Compound  Case  Functional  Remark  Result
porous organosilicate glass (SiCOH) with two methyl groups to three Si (modelled as Si27C18O45H54)  reaction Si-CH3 + CH3OH → Si-OCH3 + CH4 of one molecule with one Si-CH3 bond, at one 1.84 Å bond picked for a low transition state, with the attacked Si bonded to 3 O and 1 C, and the leaving C to 3 H and 1 Si at angles of 110°, 111° and 111° to the bond  r2SCAN+rVV10  the glass is a bond-switching model  zero-point shift in the energy of the molecular precursor state at the bond (free gas and empty glass as reference) 0.04 eV; ZPE(TS) − ZPE(free gas) − ZPE(empty glass) -0.07 eV; zero-point contribution to the reaction energy (referenced to the isolated molecule and the empty glass, by-product in the gas phase) -0.02 eV
CH3OH adsorbed on the Ru(0001) surface with 2.5 preadsorbed acetylacetonate ligands per nm²  1.59 nm² cell, acac: acetylacetonate  r2SCAN+rVV10//rev-vdW-DF2  the same calculation in rev-vdW-DF2 missed its lab check on clean surfaces; the clean surface's cell may differ in width  adsorption energy relative to that on the clean surface (positive = destabilized) -0.09 eV
hydroxylated α-cristobalite SiO2(101) (single silanols, 4.9 OH/nm²)  band of the torsion of OH bonded to Hf (one mode per cell) at the reacting site before the step Hf-O-H* + AlMe3 → Hf-O-AlMe2* + CH4 (earlier: HfCl4 binds at O-H and loses Cl as HCl, then H2O replaces the grafted group's Cl with OH, releasing HCl (three times)), computational cell 1.6 nm² in area  PBEsol  not checked against measurements; less sure, as it couples to atoms that were held; rough, from few k-points  I_IR per cell (in-plane, x + y) 11 km/mol
interfacial As dangling bond backed by two Ga and one Al, with F added, in Al2O3 on As-terminated GaAs(001)  1.0 Å into GaAs from its As-terminated (001) underside, which forms interface 2 with Al2O3  HSE06  one site in one model; the passivant doesn't stay bonded at the defect; the defect moves or rebonds away from this site  total spin moment in charge state -2 0.00 μB; d(F–Al), shortest bond of the F atom, q = -2 1.721 angstrom; IAO charge on the fluorine atom (q = -2) -0.60 e